Task: estimate the r2SCAN molecular dynamics result for the N PKA in GaN (P6$_{3}$mc) (B4 (wurtzite) structure, knock-on atom with 4 bonds to Ga, 192-atom box at 0 K, knock-on direction [0.45 -1 0.55 0.56], 32° from aiming at a first neighbour, Ga atom at forward distance 1.6 Å and lateral offset 1.0 Å, one simulation with 15.7 eV initial kinetic energy).
Answer: primary knock-on atom (PKA) kinetic energy E$_{k}$ at a simulation time of 26.14 fs 2.01 eV, primary knock-on atom (PKA) kinetic energy E$_{k}$ at a simulation time of 39.17 fs 0.45 eV, primary knock-on atom (PKA) kinetic energy E$_{k}$ at a simulation time of 59.54 fs 0.79 eV, primary knock-on atom (PKA) kinetic energy E$_{k}$ at a simulation time of 87.34 fs 0.26 eV, primary knock-on atom (PKA) kinetic energy E$_{k}$ at a simulation time of 131.26 fs 0.15 eV and primary knock-on atom (PKA) kinetic energy E$_{k}$ at a simulation time of 197.24 fs 0.49 eV

Task: estimate the r2SCAN+rVV10 result for a single Au adatom at a close-packed step of fcc Co(100) (remark: this method missed its lab check on metal adatoms).
Answer: E$_{ads}$ at the step foot (vs. free atom, negative = bound) -4.195 eV

Q: What does optB88-vdW//rev-vdW-DF2 give for the reaction SiH$_{2}$I$_{2}$* → SiH$_{2}$I* + I* on Si-terminated C54-TiSi$_{2}$(111) precovered with 5.9 I per nm² (supercell area of 1.36 nm²) (remark: the same calculation in rev-vdW-DF2 missed its lab check on clean surfaces' barriers; the layer has a lower arrangement that the search missed; the surface itself rearranges)?
A: The E$_{TS}$ − E$_{IS}$, with the adsorbed reactant as initial state is 1.49 eV and the transition-state level on the energy profile, with the gas-phase reactant as zero is 0.83 eV.

Task: estimate the PBEsol on HSE06 geometries result for Fe incorporated on the Al sublattice (Fe$_\text{Al}$) in wurtzite AlN (P6$_{3}$mc) (charge +1, spin 2, about C3v symmetry, nucleus: Fe with 4 N at 1.89 to 1.91 Å, part of the defect and with the most spin).
Answer: net unpaired spin inside the atomic Voronoi polyhedron 3.157 electrons